Simulation summary

tetragonal rutile SnO2, zinc at the tin position (Zn_Sn), charge -1, spin 1/2, about Cs symmetry, nucleus: Sn with 6 O at 2.00 to 2.13 Å, 2.13 Å from the atom with the most spin
functional: HSE06 hybrid DFT
remark: the isotropic part lacks core polarization
principal ¹¹⁹Sn hyperfine value (smallest in size): 137 MHz
principal ¹¹⁹Sn hyperfine value (middle in size): 140 MHz
principal ¹¹⁹Sn hyperfine value (largest in size): 155 MHz